α-cristobalite SiO2(101) with 4.9 single silanols per nm², band of the bend of OH bonded to Hf and Si (one mode per cell) at the reacting site after the step O-H* + HfI4 → O-HfI3* + HI, 1.6 nm² cell
functional: DFT-PBEsol
remark: not checked against measurements; the product may have lower forms
integrated IR absorption intensity per cell, polarised along the surface normal: 110 km/mol